compound, system, functional, remark, "ΔBE (Hf 4f, Fermi-referenced solid minus vacuum-referenced HfF4 gas) [eV]"
"monoclinic HfO2(010) slab contacted on both sides by TiN(001), with a surplus of 7.5 O atoms nm⁻²", Hf atom (bonded to 8 O at 2.08 to 2.38 Å; 3.2 Å into the monoclinic HfO2(010) from the electrode's outer plane) in a stack, LAK ΔSCF on r2SCAN geometries, atoms' shifts narrowly missed their lab check; one small model of the interface; the oxide's binding energies are probably too high, -8.29